CoNi4Pd3 (Cmmm) | PBEsol+DMFT | largest lasting moment of a d shell in the paramagnet: 1.797 μB | largest instantaneous moment of a d shell: 1.954 μB